Crystal  Space group  Case  Theory  Remark  ΔEf [eV/atom]
Ba3Lu4O9  R32  -  HSE06  -  -3.33
Zr4GaSi  P4/mcc  -  HSE06  doubtful: it includes the strain energy of another functional's geometry  -0.70
Be2 Ge2 P3 Sb1  C2  -  HSE06  -  -0.21
Cd2 K2 S1 Se1 Te1  Cm  -  SCAN  doubtful: it includes the strain energy of another functional's geometry  -0.98
hafnium zirconium tantalum selenide HfZrTaSe6  R3  nanosheet, 1 layer thick  r²SCAN+D3(BJ)  -  -1.23
intermetallic Y2Al  Pnma  -  r2SCAN  doubtful: it includes the strain energy of another functional's geometry  -0.36
intermetallic Cr12FeRu2  I4/m  -  r2SCAN  doubtful  0.30
intermetallic Mn4CoNi15  P4/mmm  -  r2SCAN  -  -0.17
intermetallic Fe2PdMn5Co  Cm  -  PET-OMat-S (machine-learned potential)  -  0.04
As1 Ni4 P3 Yb2  Amm2  -  MACE-MPA-0 (machine-learned potential)  -  -0.92
PtTa2Te5Se  Cm  -  r²SCAN+rVV10  -  -0.44
monoclinic barium iridate  C2/m  -  vdW-DF-cx  doubtful: it includes the strain energy of another functional's geometry  -1.91
As1 P1 Pd10 Pt2  I4/mmm  -  PBEsol  -  -0.25
Ge5 Sn3 Te8  Cm  -  r²SCAN+rVV10  doubtful: it includes the strain energy of another functional's geometry  -0.09
KLiCrO4  I-4  -  r2SCAN  -  -2.11
intermetallic Nb4CoRh3  Fmm2  -  SevenNet-l3i5 (machine-learned potential)  -  -0.30
hafnium platinum selenide HfPt3Se8  C2/m  -  r²SCAN+D3(BJ)  -  -0.68
Ru5Pt3Al8  Pm-3m  -  r2SCAN  -  -0.98
intermetallic Mo3WRh8  Cm  -  r2SCAN  -  -0.25
Ag2 Ca2 Cl1 I1 Te2  C2/m  -  LDA  doubtful: it includes the strain energy of another functional's geometry  -1.30
scandium palladium oxide Sc3PdO  I4/mcm  -  r2SCAN  -  -1.74
scandium indium selenide Sc2InSe  R-3m  -  mBEEF  doubtful: it includes the strain energy of another functional's geometry  -1.06
palladium copper germanide Pd6Cu5Ge  Cmmm  -  r2SCAN  -  -0.25
strontium gold copper silicide SrAuCuSi2  I-4m2  -  PBEsol  -  -0.48
intermetallic MnFe4PdNi4  P4mm  -  HSE06  doubtful: it includes the strain energy of another functional's geometry  -0.16
niobium rhenium tungsten selenide Nb2ReWSe8  Cm  -  r²SCAN+D3(BJ)  -  -0.79
In1 S6 Sb3  P2_1/m  -  rVV10  -  -0.39
barium strontium zirconium oxide Ba3Sr3ZrO8  C2/m  -  rSCAN  doubtful: it includes the strain energy of another functional's geometry  -3.09
H4 Hf4 I4 Se1 Te3  R3m  -  vdW-DF  doubtful: it includes the strain energy of another functional's geometry  -0.87
Y2LuSc3Pd6  Immm  -  PBEsol  -  -0.86
Mg8Ga  I4/mmm  -  SOGGA  doubtful: it includes the strain energy of another functional's geometry  -0.02
intermetallic Rb4AlIn5  I4mm  -  MACE-MPA-0 (machine-learned potential)  -  -0.09